With MS-PBEl, we obtain for Ba3SrNb2O9 (space group P-3m1, #164) (+2.4% uniaxial strain along [11-20], other dimensions held) (remark: doubtful) a hole effective mass (harmonic mean over directions) of 1.890 m_e. Calculations on Mg5ZnSe3Te3 (space group P3m1, #156) with PBEsol yield a hole effective mass (harmonic mean over directions) of 0.370 m_e. Calculations on Pb3STeSe (space group C2/m) (+2.4% biaxial strain in the (100) plane) with LDA (remark: doubtful: the gap is so narrow that the bands may be inverted) yield a hole effective mass (harmonic mean over directions) of 0.139 m_e. With PBEsol, we obtain for MgGeO3 (space group Pbca) (-1.5% biaxial strain in the (001) plane) (remark: doubtful) a hole effective mass (harmonic mean over directions) of 6.242 m_e. Calculations on silicon(IV) selenide (space group P-3m1, #164) (+2.25% biaxial strain in the (0001) plane) with LDA (VWN) yield a hole effective mass (harmonic mean over directions) of 0.464 m_e. Calculations on Ta4Ir5P5 (space group I-4, #82) (at 4 GPa) with r²SCAN (remark: doubtful) yield a hole effective mass (harmonic mean over directions) of 2.329 m_e. With r2SCAN+D3(BJ), we obtain for C6H11AuCl2S3 (space group P212121, #19) (-1% uniaxial strain along [001]) a hole effective mass (harmonic mean over directions) of 4.780 m_e, an energy difference ΔE with respect to the unstrained lattice of 0.027 meV atom⁻¹ and a σ (uniaxial, tension positive) of -0.159 GPa. Calculations on K4NaLiB2P4 (space group Cm) (at 3 GPa) with PBEsol yield a hole effective mass (harmonic mean over directions) of 0.985 m_e and a median energy of optical transitions of 4.049 eV. Calculations on Sc2SiO5 (space group Pnma) with r²SCAN (remark: doubtful) yield a hole effective mass (harmonic mean over directions) of 4.645 m_e. With PBEsol, we obtain for RbKCuP (space group P21/m, #11) (remark: doubtful) a hole effective mass (harmonic mean over directions) of 2.004 m_e. Calculations on C34H20F4O2 (space group P-1, #2) (at 1.5 GPa) with HISS (remark: doubtful) yield a hole effective mass (harmonic mean over directions) of 1.683 m_e. Calculations on AgZnNbO4 (space group C2, #5) (C2 order) with r²SCAN (remark: doubtful) yield a hole effective mass (harmonic mean over directions) of 4.752 m_e. With r²SCAN, we obtain for Mg3Pb3Se5Te (space group P3m1, #156) (on the lattice of Mg3Cd3Se5Te) a hole effective mass (harmonic mean over directions) of 0.794 m_e. With r²SCAN, we obtain for ordered Ba0.5Sr0.5Zr0.5Ti0.5O3 (space group F-43m, #216) (+4.5% uniaxial strain along [001]) (remark: doubtful) a hole effective mass (harmonic mean over directions) of 1.297 m_e. Calculations on C2Cl4N3P (space group Cmcm, #63) (at 2 GPa) with LDA yield a hole effective mass (harmonic mean over directions) of 1.688 m_e. Calculations on C4H10Cl2N10Zn (space group C2/c, #15) (+1.2% biaxial strain in the (001) plane) with r2SCAN+D3(BJ) (remark: doubtful) yield a hole effective mass (harmonic mean over directions) of 8.601 m_e.